{"compound": "BeSO₄ (beryllium sulfate)", "space_group": "I-4, tetragonal", "system": "(001)-plane biaxial strain: +2.4%, cell clamped out of plane", "method": "GLLB-SC", "computed smallest direct gap [eV]": 11.37}
{"compound": "rock-salt magnesium selenide", "space_group": "Fm-3m, cubic", "method": "SevenNet-l3i5 (machine-learned potential)", "volume [Å³ per atom]": 21}
{"compound": "AlN₂Sc", "space_group": "P4/mmm, tetragonal", "system": "[110] axis strained uniaxially by -0.5%", "method": "GGA-PBEsol", "mean electron effective mass [electron masses]": 0.20}
{"compound": "B2 cobalt aluminide", "method": "PET-MAD-S 1.6 (machine-learned potential)", "volume [Å³ per atom]": 11}